Crystal	Space group	Case	Theory	Remark	Result
clean Ir(111) surface	-	Ti atom (bonded to 4 O) of intact adsorbed Ti(OiPr)4, surface coverage 0.63 nm⁻²	r²SCAN on r²SCAN+rVV10 geometries	-	ground-state Bader charge of Ti 2.17 e; QTAIM charge of Ti in the presence of the core hole, including the hole's charge 1.83 e; adsorbate's uptake of Bader electrons in response to core ionisation (overstates the charge transfer) 1.08
fluorinated anatase TiO2 (101) with 5.2 terminal F per nm² plus 5.2 bridging F per nm²	-	surface Ti atom (bonded to 2 F and 4 O, and to O of the adsorbate; 1.4 Å below the adsorbate-free surface's top heavy atom) beside intact adsorbed iPrOH, surface coverage 0.86 nm⁻²	r²SCAN on r²SCAN+rVV10 geometries	-	ground-state Bader charge of Ti 2.39 e
TiN(001)/a-SiO2/TiN(001) MIM structure with 1.7 added oxygen atoms per nm²	-	Ti atom (bonded to 5 N at 2.05 to 2.19 Å and 1 O at 2.17 Å; bonded to the added O; 4.2 Å into the electrode from the electrode's outer plane) at O on N's site (4.2 Å into the electrode from the electrode's outer plane) in a stack	r²SCAN	one small model of the interface	ground-state Bader charge of Ti 1.79 e
molybdenite (moly disulfide)	P63/mmc	(Ti_Mo + V_S) complex, 2H polytype, at the measured lattice, charge -2, atom: Ti with 5 S at 2.37 to 2.39 Å, part of the defect	r²SCAN	the vacancy's electrons may be shared out unevenly	ground-state Bader charge of Ti 1.53 e
monoclinic HfO2(010) between TiN(001) electrodes with 7.5 more O per nm²	-	Ti atom (bonded to 3 O at 1.85 to 2.17 Å, 3 N at 2.05 to 2.63 Å and 1 F at 2.47 Å; bonded to the added F; 0.9 Å outside the electrode's outer plane) at interstitial F (0.6 Å outside the electrode's outer plane) in a stack	r²SCAN	one small model of the interface; includes a wider rearrangement of the stack; atoms move off their sites	ground-state Bader charge of Ti 2.20 e